When In2TiTe3 (P21/m) is calculated with r2SCAN+rVV10, the calculated E_g is 0.00 eV. We ran rVV10 on C14H4Te12 (P2_1, #4) (remark: without LO-TO splitting) and found that its highest-frequency Γ mode without LO–TO splitting is 3046 1/cm. We ran evGW0@r2SCAN on SbN9 (R-3) (at 1 GPa) and found that its calculated direct band gap is 5.011 eV and its median optical transition energy E_med is 8.106 eV. When C30H36Br2N2O4 (P-1, #2) (at 1.5 GPa) is calculated with r2SCAN+D3(BJ), the lowest zone-center optical phonon frequency (negative if imaginary) is 36.46 1/cm.